{"formula": "EuBi2O4I", "sg": "P4/mmm, no. 123", "case": "temperature: 300 K", "xc": "r2SCAN", "κ-weighted median phonon group velocity for transport along the most conductive direction [km/s]": 1.6, "median lifetime of the phonons responsible for heat conduction along the easiest heat-flow direction [ps]": 11}
{"formula": "NaScP2S6", "sg": "Fdd2, no. 43", "xc": "r2SCAN", "sodium phonon band centre [cm-1]": 128, "scandium phonon band centre [cm-1]": 215, "phosphorus phonon band centre [cm-1]": 413, "sulfur phonon band centre [cm-1]": 241}